DFT results

Task: estimate the optPBE-vdW result for monoclinic Hg2Mn2S3Te (space group Pm).
Answer: net magnetic moment μ 0.00 μ_B/atom

Task: estimate the r2SCAN result for CdSO4 (space group Cmcm) (on the lattice of CaSO4).
Answer: ⟨d_NN⟩ 1.627 Å and mean bond length between the Cd site and its 8 nearest neighbours 2.455 Å

Q: What does HSE06 give for tetragonal GaAs (space group P42/mnm)?
A: The calculated direct gap E_g,dir is 1.426 eV.
When GaAs (F-43m) is measured, the band gap is 1.43 eV (bulk).

Task: estimate the optB86b-vdW result for cubic Ir3In (space group Pm-3m).
Answer: density of states N(E) averaged over approximately E_F ± 0.2 eV 1.060 states/eV per atom, Voigt–Reuss–Hill shear modulus 89.35 GPa, aggregate Young's modulus Y (VRH) 240.8 GPa, elastic modulus C11 329.1 GPa, elastic modulus C12 230.1 GPa and elastic modulus C44 132.6 GPa

Q: What does BEEF-vdW give for monoclinic Cs3La3S3Te2Se (space group Cm) (remark: doubtful)?
A: The average electron effective mass is 0.74 m0.

Task: estimate the HSE06 result for Sc4SSe5 (space group C2/m).
Answer: E_form -1.91 eV per atom

Q: What does HSE06+D3(BJ) give for monoclinic C2H3AgClN (space group P21/m) (at 1.5 GPa)?
A: The lowest optical phonon frequency at Γ (imaginary shown as negative) is 28.68 cm^-1.

Q: What does PBEsol give for Ir4Bi4SeS3 (space group R3)?
A: The polycrystalline P-wave velocity is 4.426 km s⁻¹, the aggregate shear-wave velocity V_S is 2.478 km s⁻¹ and the elastic-constant Debye temperature T_D is 304.4 K.

Q: What does r2SCAN give for tetragonal SrCd3S4 (space group P4/mmm) (in the SrCa3S4 lattice)?
A: The calculated direct gap E_g,dir is 0.890 eV.

Task: estimate the PBEsol result for CdCN2 (space group I-4m2).
Answer: elastic-constant Debye temperature T_D 209.8 K

Task: estimate the r²SCAN+D3(BJ)-ATM result for tetragonal Sc3Ti3Ru2Al4 (space group I4/mmm).
Answer: density of states N(E) averaged over approximately E_F ± 0.4 eV 0.718 states/eV per atom and energy of mixing ΔE_mix (reference states: Sc3RuAl2 and Ti3RuAl2, both in space group P4/mmm) 25.76 meV atom⁻¹

Q: What does HSE06 give for ZrSc2Pt3Pd3In3 (space group Imm2) (-2% biaxial strain in the (100) plane)?
A: The calculated E_gap is 0.00 eV.

Q: What does r2SCAN give for tetragonal Au2PdZn (space group P4/mmm)?
A: The mass density is 14.86 g/cc, the ⟨d_NN⟩ is 2.722 Å, the cell parameter a is 3.010 Å and the mean bond length between the Pd site and its 12 nearest neighbours is 2.881 Å.

Q: What does Stillinger-Weber (force field) give for Cd4SSeTe2 (space group R3m) (-0.5% biaxial strain in the (0001) plane)?
A: The average volume per atom is 29.7 Å3/atom.

Q: What does G0W0+BSE give for tetragonal Ca2OTe (space group P4/nmm)?
A: The index of refraction at 589 nm (excitons included) is 2.401.

Task: estimate the r2SCAN result for triclinic In2P2S2Te3Se3 (space group P1).
Answer: mass density 4.347 g/cc, ⟨d_NN⟩ 2.281 Å, cell parameter a 6.472 Å, b lattice parameter 6.662 Å, c lattice constant 8.690 Å and average distance from Se to the nearest atom 2.228 Å

Q: What does LDA give for Mo2TiC3 (space group I4/mmm)?
A: The calculated E_gap is 0.00 eV.

Task: estimate the PBEsol result for SrCaGe (space group F-43m) (remark: without LO-TO splitting).
Answer: top zone-centre optical mode 157 cm^-1

Q: What does MACE-MPA-0 (machine-learned potential) give for monoclinic Ag2CdGeSeTe3 (space group Cm)?
A: The lowest optical phonon frequency at Γ (imaginary shown as negative) is 31.64 cm^-1.

Task: estimate the HSE06 result for orthorhombic TiFeO3 (space group Amm2).
Answer: lowest optical phonon frequency at Γ (imaginary shown as negative) 39.06 cm^-1

Q: What does LDA+SOC give for In2S2BrI (space group Cm) (remark: doubtful: it includes the strain energy of another functional's geometry)?
A: The E_form is -0.76 eV per atom.

Task: estimate the PBEsol result for triclinic PbMgCd2TeSSe2 (space group P1).
Answer: aggregate shear-wave velocity V_S 1.391 km s⁻¹ and elastic-constant Debye temperature T_D 151.2 K

Task: estimate the MS-B86bl result for HfTaNbC3 (space group P-3m1).
Answer: average volume per atom 11.5 Å3/atom

Q: What does HSE06 give for BaLaAgS3 (space group Cmcm) (remark: without LO-TO splitting)?
A: The top zone-centre optical mode is 269 cm^-1.